DFT results

| formula | space group | method | result |
|---|---|---|---|
| NiCrO4 | Cmcm | r2SCAN with the gap of HSE06, with independent particles | film's extinction coefficient k at 193 nm 1.61; film's refractive index n at 193 nm 1.93 |
| Si15As11 | P2/m | hybrid DFT (HSE06) | calculated least direct gap 1.07 eV |